PBEsol run on Sc at the Σ5 (210)[001] symmetric tilt grain boundary in bcc Mo, one solute atom per 0.89 nm² (remark: the same calculation in r2SCAN missed its lab check) finished: solute binding energy at the most stable site relative to a substitutional site in bulk Mo, negative if bound = -0.46 eV
r2SCAN run on Sc at the coincidence interface of Mo(001) with TiN(001), substituting for Mo 2.9 Å from the interface plane, one solute atom per 0.79 nm², matched at 8:9 surface cells, rotated by 45°, TiN strained by -0.7% and -0.7% (remark: not checked against measurements; an idealized interface, with no sites tried inside the TiN) finished: energy change on moving the solute from a substitutional site in bulk Mo to the segregation site = 0.00 eV
r2SCAN+rVV10 run on S solute at the Mo(110)∥BLG coincidence-lattice interface, area per solute 1.12 nm², commensurate at 16:22 surface cells, twist angle of 6.2°, in-plane strains of -0.1% and -2.6% in the graphene (remark: not checked against measurements; an idealized interface, with no sites tried inside the graphene) finished: solute binding energy at the most stable site relative to a substitutional site in bulk Mo, negative if bound = -2.74 eV